Calculated properties

[rev-vdW-DF2] Ta(NH)F5(ads) → TaF5(ads) + NH(ads) on ε-TaN(10-11) (N termination) (remark: the barrier may be far too high, as the path may not begin at the reactant's lowest pose): Ta-N separation at the saddle point for the dissociating bond = 2.58 Å, magnitude of the TS imaginary frequency with the slab atoms held fixed = 159 cm⁻¹, net QTAIM charge on the adsorbate in the transition state = -1.42 e, ZPE correction to Ea,fwd = -0.05 eV